PtSn4 in Ccce by PBEsol -> ΔH$_f$ -0.3 eV/atom
CSi3 in P3m1 by MACE-MPA-0 (machine-learned potential) -> ΔH$_f$ 0.2 eV/atom
ordered W$_{0.5}$Mo$_{0.5}$Si$_2$ in #67 by rev-vdW-DF2 (remark: doubtful: it includes the strain energy of another functional's geometry) -> ΔH$_f$ -0.4 eV/atom
Zn3SSe2 in Cmc21 by PET-OMAD-S+D3(BJ) (machine-learned potential) -> ΔH$_f$ -0.7 eV/atom
AlScY$_2$In$_4$N$_8$ in #156 by PET-OMat-S (machine-learned potential) -> ΔH$_f$ -0.7 eV/atom
Al$_2$GaInSc$_2$N$_6$ in #38 by PBEsol (remark: doubtful: it includes the strain energy of another functional's geometry) -> ΔH$_f$ -1.0 eV/atom
carbon dioxide (CO$_2$) in #180 by r2SCAN (remark: doubtful: it includes the strain energy of another functional's geometry) -> ΔH$_f$ -0.7 eV/atom
BiSnSbTe$_4$ in #160 by SCAN (remark: doubtful: it includes the strain energy of another functional's geometry) -> ΔH$_f$ -0.2 eV/atom
Ca$_6$Ge$_2$SO in #12 by PBEsol -> ΔH$_f$ -1.4 eV/atom
Li$_2$CS$_3$ in #15 by PBE (remark: doubtful: it includes the strain energy of another functional's geometry) -> ΔH$_f$ -0.5 eV/atom
ZrHf$_3$S$_5$Se$_3$ in #6, two-dimensional crystal, layer number N = 1 by LDA (remark: doubtful: it includes the strain energy of another functional's geometry) -> ΔH$_f$ -1.5 eV/atom
GeSb$_2$Se$_2$Te$_2$ in #160, two-dimensional crystal, layer number N = 1 by PBE+rVV10L (remark: doubtful: it includes the strain energy of another functional's geometry) -> ΔH$_f$ -0.1 eV/atom